transition-state theory on rev-vdW-DF2//r²SCAN+rVV10 predicts that the reaction MoCl5 → MoCl4* + Cl* at a full inhibitor layer of butanethiol (bound by BuSH → C4H9S* + ½ H2; 5.3 per nm²) on (2×1) oxygen-covered W(110) surface (½ ML in threefold sites) (surface cell area 1.70 nm², p = 10 Pa) (remark: not checked against measurements; a higher saddle may lie on the way; an inhibitor lifts off the surface, over an unknown barrier; an unconfirmed saddle; each molecule is taken to wait as the bound ion; includes a rearrangement of the surface; the adsorbed precursor is ionized, so this holds only at about one per cell; the inhibitors move aside, over an unknown barrier; with estimated vibrations) has a base-10 logarithm of the unimolecular rate constant from the adsorbed state in s⁻¹ at 400 °C of -5.1.
RPBE//r²SCAN+rVV10 gives the reaction MoOCl4 → MoOCl3* + Cl* on bare (10-10) face of ruthenium (simulation cell cross-section 0.92 nm²) (remark: r2SCAN+rVV10 missed its lab check on barriers; a bond of the adsorbed molecule is much longer than in the gas; its electronic state is in doubt; other bonds change too; r2SCAN+rVV10's magnetism here may be an artefact) a surface reaction barrier starting from the adsorbed state of 0.13 eV.
r²SCAN+rVV10 gives the reaction O-H* + RuCpEt(CO)2 → O-Ru(C5H5)(CO)2* + C2H6 (RuCpEt(CO)2 = dicarbonyl(cyclopentadienyl)(ethyl)ruthenium) at a full inhibitor layer of bis(dimethylamino)dimethylsilane (bound by SiMe2(NMe2)2 + H* → SiC4H12N* + C2H7N; 2.1 per nm²), less one molecule per cell, on a-SiO2 with an OH site density of 4.1 sites/nm² (simulation cell cross-section 1.45 nm²) (remark: one patch of a glass that a learned potential made; the reference layer relaxed to a lower form; the slab has a lower form) a qB(reacting O, TS) from Bader charge analysis of -1.54 e, a qB(reacting H, TS) from Bader charge analysis of 0.36 e, a qB(reacting Ru, TS) from Bader charge analysis of 0.93 e and a qB(reacting C, TS) from Bader charge analysis of -0.27 e.
r²SCAN+rVV10 gives Mo(CO)6 adsorbed on chlorinated monoclinic HfO2(-111), with 2.3 terminal Cl and 6.9 bridging Cl per nm² (1.31 nm² cell) (remark: includes the strain of a crowded layer) a shift in the slab cell's dipole moment caused by adsorption (positive end towards vacuum counted as positive) of 0.04 e Å, a zero-point vibrational energy correction to E_ads of 0.01 eV and an entropy change on adsorption (harmonic approximation, 250 °C, 1 bar) of -168 J/(mol K).
r²SCAN+rVV10 predicts that H2O adsorbed on a full inhibitor layer of trimethoxy(propyl)silane (bound by Si(nPr)(OMe)3 + H* → SiC5H13O2* + CH4O; 2.0 per nm²) on amorphous WO3 with 4.1 OH per nm² (a model of tungsten's native oxide) (1.46 nm² cell) (remark: this method missed its lab check on layers' densities and losses; one patch of a glass that a learned potential made) has a molecular adsorption energy, E(surface + molecule) − E(surface) − E(molecule) of -0.37 eV.
RPBE//r²SCAN+rVV10 predicts that the reaction C2H5O* → C2H5* + O* at a full inhibitor layer of ethanol (bound by EtOH → C2H5O* + H*; 5.1 per nm²) on bare C54 TiSi2(001) surface (simulation cell cross-section 1.57 nm²) (remark: r2SCAN+rVV10 missed its lab check on layers' densities and losses; a lower path may exist; other bonds change too; the slab has a lower form) has an activation energy (E_act) of 1.91 eV.
transition-state theory on r²SCAN+rVV10 gives the reaction [C8H17O3P]H* + Ru(EtCp)2 → [C8H17O3P]Ru(EtCp)* + EtCpH (Ru(EtCp)2 = bis(ethylcyclopentadienyl)ruthenium) at a full inhibitor layer of octylphosphonic acid (bound by OctPO3H2 → PC8H18O3* + ½ H2; 5.0 per nm²) on bare TiN(100) surface (surface cell area 1.78 nm², p = 10 Pa) (remark: not checked against measurements; from a constrained structure, not a true saddle; its electronic state is in doubt; the final products' energy is unknown; with estimated vibrations) a log10 of the net rate per site in s⁻¹ at 150 °C, ignoring competing reactions of -91.3, a log10 of the net rate per site in s⁻¹ at 250 °C, ignoring competing reactions of -74.0 and a log10 of the net rate per site in s⁻¹ at 350 °C, ignoring competing reactions of -62.3.
transition-state theory on HSE06-D3(BJ)//r²SCAN+rVV10 gives the reaction [C7H5O2]* + MoCl5 → Cl* + [C7H5O2]MoCl4* at a full inhibitor layer of benzoic acid (bound by PhCOOH + OH* → C7H5O2* + H2O; 4.5 per nm²) on a-Al2O3 with an OH site density of 7.2 sites/nm² (surface cell area 1.11 nm², p = 10 Pa) (remark: not checked against measurements; from a constrained structure, not a true saddle; its electronic state is in doubt; one patch of a glass that a learned potential made; the slab has a lower form; with estimated vibrations) an Arrhenius activation energy Ea with the adsorbed state as initial state, T = 400 °C of 3.95 eV and a base-10 logarithm of the unimolecular rate constant from the adsorbed state in s⁻¹ at 400 °C of -19.3.
optB88-vdW//r²SCAN+rVV10 gives the reaction Ru(chd)(CO)3 → Ru(chd)(CO)2* + CO* (Ru(chd)(CO)3 = tricarbonyl(1,3-cyclohexadiene)ruthenium) at a full inhibitor layer of butanethiol (bound by BuSH → C4H9S* + ½ H2; 6.1 per nm²) on bare (111) face of copper (simulation cell cross-section 1.48 nm²) (remark: not checked against measurements; a surface atom is drawn up, over an unknown barrier; from a constrained structure, not a true saddle) a ΔETS (vs. separated reactants) of 3.76 eV, a surface reaction barrier starting from the adsorbed state of 4.29 eV and a ΔETS, inhibited minus uninhibited surface, each at its best site of 4.25 eV.
transition-state theory on optB88-vdW//r²SCAN+rVV10 predicts that H2 adsorbed on amorphous MoO3 with 4.1 OH per nm² (a model of molybdenum's native oxide), carrying the product of MoOCl4 → MoOCl3* + Cl* (simulation cell cross-section 1.46 nm²) (remark: not checked against measurements; one patch of a glass that a learned potential made; the precursor's own reaction is doubtful) has a log10[k_des,mol (s⁻¹)] at 150 °C of 12.0, a log10[k_des,mol (s⁻¹)] at 250 °C of 11.8, a log10[k_des,mol (s⁻¹)] at 350 °C of 11.7 and a log10[k_des,mol (s⁻¹)] at 450 °C of 11.6.